Simulation summary

* quartz (silica) (space group P3221), (C_O + Na_i) complex: HSE06 (remark: C_O–Na_i(+3) may not be converged; the host may rearrange around C_O–Na_i(+3)) spin magnetic moment in the +3 charge state 0 μB
* monoclinic HfO2 (space group P21/c), Sc on Hf's site next to a vacancy of O: HSE06 spin magnetic moment in the +2 charge state 1 μB, spin magnetic moment in the +1 charge state 0 μB, spin magnetic moment in the 0 charge state 1 μB, spin magnetic moment in the -1 charge state 0 μB, spin magnetic moment in the -2 charge state 1 μB
* silicon-I, (Ge_Si + Zn_Si) complex: HSE06 spin magnetic moment in the -1 charge state 1 μB, spin magnetic moment in the -2 charge state 0 μB
* wurtzite GaN (space group P63mc), interstitial Be: HSE06 spin magnetic moment in the +2 charge state 0 μB
* beta-gallium oxide (space group C2/m), (Al_Ga + Li_i) complex: HSE06 spin magnetic moment in the +1 charge state 0 μB
* HfZrO4 (space group Pc), Al on Hf's site next to Al on Zr's site, an ordered alloy: HSE06 spin magnetic moment in the -2 charge state 0 μB
* 4H-silicon carbide (space group P63mc), (Ti_Si + V_C) complex: HSE06 (remark: another spin is within 0.1 eV) spin magnetic moment in the 0 charge state 0 μB
* baddeleyite (zirconia), (Hf_Zr + O_i) complex: HSE06 spin magnetic moment in the +2 charge state 0 μB, spin magnetic moment in the 0 charge state 0 μB, spin magnetic moment in the -2 charge state 0 μB